Calculated properties

[ωB97M-V//ωB97X-D3(BJ)] gaseous In(iPr)2, name: diisopropylindium (remark: not checked against measurements): vertical ionisation energy (VIE) = 6.43 eV, IP_ad = 5.58 eV, vertical first electron affinity = 0.90 eV, adiabatic electron affinity (EA_a) = 1.37 eV, first VDE of the corresponding monoanion = 1.59 eV
[PBE0-D3(BJ)//ωB97X-D3(BJ)] gaseous c-C5H10, name: cyclopentane: vertical ionisation energy (VIE) = 10.81 eV, IP_ad = 10.02 eV
[r²SCAN-D4//ωB97X-D3(BJ)] gaseous AlH3, name: aluminium trihydride (remark: this method's mean absolute error is over its lab check's limit): vertical ionisation energy (VIE) = 11.01 eV
[B2GP-PLYP-D3(BJ)//ωB97X-D3(BJ)] gaseous AsBr3, name: arsenic tribromide: vertical ionisation energy (VIE) = 9.99 eV